Computed values

DFT-r2SCAN predicts that substitutional germanium on the gallium site in hexagonal Ga₂Hf₆Ru [P6̄2m] (1 out of 6) has a density of states N(E) averaged over approximately EF ± 0.4 eV of 0.857 states/eV per atom.
DFT-HSE06 predicts that the (001) surface of Ru2Ir3Co2 [C2/m] (15.6 Å film) has a density of states N(E) averaged over approximately EF ± 0.2 eV of 0.540 states/eV per atom, a spin polarization near the Fermi level of -5.70 % and a largest single-site spin moment (m_max) of 2.366 μ_B.
DFT-HSE06 gives hexagonal BaSiZn (112̄0) [P6₃/mmc] (8.6 Å thin film) an ionization energy of 3.17 eV.
DFT-r2SCAN predicts that orthorhombic NpPt [Cmcm] (remark: doubtful: the cells may be in different spin or electronic states, so their differences needn't come from the stated change) has a density of states N(E) averaged over approximately EF ± 0.2 eV of 1.018 states/eV per atom, a spin polarization near the Fermi level of 46.25 % and a largest single-site spin moment (m_max) of 3.749 μ_B.